formula & symmetry & system & functional & frequency below which heat is carried (50%) [cm-1] & frequency below which heat is carried (90%) [cm-1] \\
\hline
CoIn2SnO6 & R3, #146 & at a temperature of 600 K & r2SCAN+U & 60 & 161 \\
Cs3Tb2Br9 & R-3c, #167 & at a temperature of 300 K & r2SCAN+rVV10 & 22 & 148 \\